With PET-OMat-S (machine-learned potential), we obtain for trigonal NaCu₄Se₄ (space group P3̄m1) a ΔEf of -0.30 eV atom⁻¹. Calculations on cubic BaPbAlBiO₆ (space group F4̄3m) with PBEsol yield a ΔEf of -1.93 eV atom⁻¹. Calculations on rutile IrO₂ with PBEsol yield a ΔEf of -0.88 eV atom⁻¹. In experiments on IrO2 (P42/mnm), the formation enthalpy is -241.5 kJ/mol (298 K). Calculations on cubic ordered Ba₀.₂₅Sr₀.₇₅Po (space group Pm3̄m) with PBEsol yield a ΔEf of -1.48 eV atom⁻¹. With SCAN, we obtain for monoclinic Na₃Li₂SbO₅ (space group Cm) (remark: doubtful: it includes the strain energy of another functional's geometry) a ΔEf of -1.86 eV atom⁻¹. Calculations on cubic Sr₃PbO₅ (space group P4̄3m) with MACE-MPA-0 (machine-learned potential) yield a ΔEf of -2.24 eV atom⁻¹. With LDA, we obtain for orthorhombic BaNb₂O₆ (space group Pbam) (remark: doubtful: it includes the strain energy of another functional's geometry) a ΔEf of -3.28 eV atom⁻¹. Calculations on tetragonal Sr₄PbS₅ (space group I4/mmm) with PET-MAD-S 1.6 (machine-learned potential) yield a ΔEf of -2.15 eV atom⁻¹. With LDA, we obtain for trigonal SrRu₂O₆ (space group P3̄1m) (remark: doubtful: it includes the strain energy of another functional's geometry) a ΔEf of -1.81 eV atom⁻¹. With HSE06, we obtain for monoclinic CaIrB (space group C2/m) (remark: doubtful: it includes the strain energy of another functional's geometry) a ΔEf of -0.59 eV atom⁻¹. With PET-MAD-S 1.6 (machine-learned potential), we obtain for trigonal Ti₉Zn₃C₂N (space group P3̄m1) a ΔEf of -0.70 eV atom⁻¹. With r2SCAN, we obtain for Ti2Nb3N5 (space group I4/mmm) a ΔEf of -1.46 eV atom⁻¹. Calculations on InAuZrTe3 (space group Cmcm) with SG4 (remark: doubtful: it includes the strain energy of another functional's geometry) yield a ΔEf of -0.47 eV atom⁻¹. Calculations on monoclinic Zr₃Ga₃Al (space group C2/m) with PBEsol yield a ΔEf of -0.65 eV atom⁻¹. Calculations on TiWP2 (space group P-3m1) with HSE06 (remark: doubtful: it includes the strain energy of another functional's geometry) yield a ΔEf of -0.83 eV atom⁻¹. Calculations on monoclinic Fe₄Pt₄Pd₂Mn₅Ni (space group P2/m) with r2SCAN (remark: not the ground state; doubtful: it relaxed to a cell whose proportions differ from the given one's by over 8%) yield a ΔEf of -0.32 eV atom⁻¹.